Calculated properties

compound  theory  remark  log₁₀ of the upper-bound high-pressure-limit rate coefficient in s⁻¹ at 200 °C  log₁₀ of the upper-bound high-pressure-limit rate coefficient in s⁻¹ at 300 °C  log₁₀ of the upper-bound high-pressure-limit rate coefficient in s⁻¹ at 400 °C
gas-phase reaction InMeF2 → InMeF + F  a collision-limit estimate on PBE0-D3(BJ)  not checked against measurements  -31.9  -23.2  -17.1
gas-phase reaction SiCl4 → SiCl3 + Cl  a collision-limit estimate on CCSD(T)//PBE0-D3(BJ)  not checked against measurements  -32.0  -23.3  -17.2